Calculated properties

* interfacial Al in the Ir(111)/N-TiN(111) coincidence interface (N-terminated TiN), solute coverage 1 atom per 1.02 nm², 16:13 coincidence cell, 13.9° rotation, TiN strained 0.8% and 0.8%: RPBE (remark: the same calculation in r2SCAN missed its lab check; an idealized interface, with no sites tried inside the TiN) Rice-Wang change in the work of separation per solute atom (negative if embrittling) (solute on the TiN fracture surface) 0.77 eV
* S substituting for Co at the coincidence interface of Si-terminated CoSi2(111) with N-terminated wurtzite AlN(000-1), solute coverage 1 atom per 1.10 nm², 9:13 coincidence cell, 13.9° rotation, AlN strained 0.7% and 0.7%: RPBE (remark: the same calculation in r2SCAN missed its lab check; an idealized interface, with no sites tried inside the AlN; the conductor would break within itself first) Rice-Wang change in the work of separation per solute atom (negative if embrittling) (solute on the CoSi2 fracture surface) -1.43 eV